Calculations on the Ir_Co defect (14-fold site) in rhombohedral Y2Co17 (1 out of 34) with DFT (r2SCAN) yield a density of states within about 0.4 eV of the Fermi level of 0.907 states/eV per atom, a spin polarisation near the Fermi level of -67.08 %, a net spin moment of the cell of 56.48 μB and a largest spin moment on one atom of 1.963 μB.